Within r2SCAN+rVV10, Cs2MnTe2 (space group Ibam) is found to have a Cs 5p electron count per atom (filled states) of 6.0, a cesium 5p band centre (filled states only, valence band top at zero) of -8.58 eV, a Mn 3d electron count per atom (filled states) of 5.4, a manganese 3d band centre (filled states only, valence band top at zero) of -2.58 eV, a Te 5s electron count per atom (filled states) of 1.8 and a tellurium 5s band centre (filled states only, valence band top at zero) of -9.98 eV.
VNi4Ge (space group C2/m) was studied in r2SCAN, where its bulk modulus B equals 219 GPa.